Crystal; Symmetry; Case; Theory; Remark; Result
baddeleyite (ZrO₂); -; chlorine–carbon defect pair (ClO–CO), charge 0, spin 1/2, on the O site with 4 Zr at a mean 2.21 Å and the O site with 3 Zr at a mean 2.09 Å, about C1 symmetry, nucleus: Zr with 6 O at 2.07 to 2.36 Å and 1 C at 2.21 Å, 2.21 Å from the atom with the most spin; PBEsol on HSE06 geometries; this charge is never the stable one; "e²qQ/h (⁹¹Zr) -27.1 MHz; N↑ − N↓ in the atom's Voronoi cell 0.090 electrons"
theta-Al₂O₃; -; substitutional hafnium impurity at the aluminum site (HfAl), charge 0, spin 1/2, on the Al site with 6 O at a mean 1.93 Å, about Cs symmetry, nucleus: O with 3 Al at 1.78 to 1.84 Å, 3.15 Å from the atom with the most spin; r2SCAN on HSE06 geometries; in a test radical the isotropic part was over 25% off the all-electron value; "isotropic hyperfine interaction with the oxygen-17 nucleus -104 MHz; anisotropic ¹⁷O hyperfine coupling constant b (A∥ = a + 2b) -9.67 MHz"
the reaction HfCpCl2* → HfCpCl* + Cl* on Si-terminated HfSi(210) (axes b < c < a); -; -; r2SCAN+rVV10//rev-vdW-DF2; the same calculation in rev-vdW-DF2 missed its lab check; forward barrier E_a,fwd, referenced to the adsorbed reactant 0.71 eV
tetragonal IrO₂; P4₂/mnm; Mn in solid solution, rich limits set by the pure elements or spontaneous vacancies, ignoring other compounds; r2SCAN; "this method missed its lab check; this route is in doubt"; "Ir-rich equilibrium activation enthalpy of diffusion via V_Ir, with its most stable site as the zero of energy 8.41 eV; Q (V_Ir mechanism, equilibrium, O-rich, from the most stable site) 5.56 eV"
monoclinic HfO2; P21/c; In on Hf's site next to interstitial Cu, charge +1, spin 1/2, about C1 symmetry, nucleus: Hf with 7 O at 2.04 to 2.25 Å, 3.78 Å from the atom with the most spin; HSE06; "hardly checked against measurements for such a metal; the isotropic part lacks core polarization"; "smallest-magnitude principal value of the ¹⁷⁷Hf hyperfine tensor 2.26 MHz; hafnium-177 hyperfine interaction tensor eigenvalue with the middle absolute value 2.30 MHz; ¹⁷⁷Hf HFC principal value A_ii (greatest in magnitude) 4.43 MHz"
cubic BN (F-43m) with C on 6.25% of the B sites (5.3×10²¹ cm⁻³); -; periodic array of neutral dopants, at the undoped r2SCAN lattice, site symmetry 3m, no spin-orbit coupling; HSE06 on r2SCAN geometries; "not checked against measurements; the valence band edge is ill-defined"; "mean energy of the minority-spin C p level in the conduction band (above the valence band edge) 6.27 eV; bottom of the minority-spin C p level in the conduction band (above the valence band edge) 6.03 eV; top of the minority-spin C p level in the conduction band (above the valence band edge) 6.49 eV; filling of the minority-spin C p level in the conduction band 0.0 %; share on C of the minority-spin C p level in the conduction band 42 %"
tetragonal (P42/nmc) HfO2 with Lu on 6.25% of the cation sites and compensating vacancies on 1.56% of the O sites; -; clamped to the polar phase's (111) plane at 0% biaxial strain, in its own lowest orientation, one quasi-random Hf30Lu2O63 cell; r2SCAN+rVV10; "not checked against measurements; the tetragonal cell is distorted, and is tetragonal only on average"; ε_∞ (mean) 4.69
In₂O₃ (amorphous); -; "In atom (bonded to 6 O; 3.71 Å from the defect) at an O vacancy (charge +2; the missing O was bonded to 4 In; nearest metals In at 2.2 Å, In at 2.6 Å, In at 2.7 Å, In at 2.8 Å and In at 3.6 Å)"; r2SCAN; "not checked against measurements; a learned potential made the glass; includes a lasting rearrangement of the glass; without the cell's charged background, about 0.2 eV higher per unit of positive charge; with the core hole its sign may differ"; "initial-state In 1s core-level shift (CLS) from the mean In binding energy in the defect-free film 0.05 eV; initial-state chemical shift of the In 1s XPS binding energy from the same atom's defect-free value 0.20 eV"
Al(111) (clean surface); -; ordered monolayer of the phosphonic acid C11H25O3P (R-PO(OH)2 → RPO3H* + ½ H2, R = undecyl), 4.84 molecules per nm², 1 per cell; r2SCAN+rVV10 on rev-vdW-DF2 geometries; "this kind of calculation missed its lab check; such changes were mostly too negative; a thicker slab binds a little more weakly"; WF shift vs. uncoated substrate -2.18 eV
S in-diffusion saddle point at the (0001)-oriented Ru surface; -; 1.7 S atoms/nm², between its most stable site on the surface and that 2.15 to 4.3 Å deep; rev-vdW-DF2; the saddle leads to a state with a displaced host atom; "height of the sulfur atom over the uppermost atoms of the pristine surface -2.82 Å; nearest S–Ru separation 2.11 Å"
Ta(110) surface, no adsorbates or surface termination groups; -; "reaction OMe* + H* → MeOH (ligand's removal by adsorbed hydrogen; following MeOH → OMe* + H*), 1.23 nm² cell"; r2SCAN+rVV10; not checked against measurements; "net reaction energy to the desorbed, separated products 3.77 eV; reaction energy to the adsorbed products, before desorption 2.65 eV; product desorption energy 1.11 eV"
Au(111) (clean surface); -; ordered monolayer of the sulfonic acid C10H5F17O3S (R-SO3H → RSO3* + ½ H2, R = 1H,1H,2H,2H-perfluorodecyl), 2.29 molecules per nm², 1 per cell; rev-vdW-DF2; without the herringbone reconstruction; "number of tail bonds in the gauche conformation 0 per cell; mean count of surface attachment bonds 3 per molecule; average distance from the adsorbate's O to the surface Au atoms it is bonded to 2.42 Å"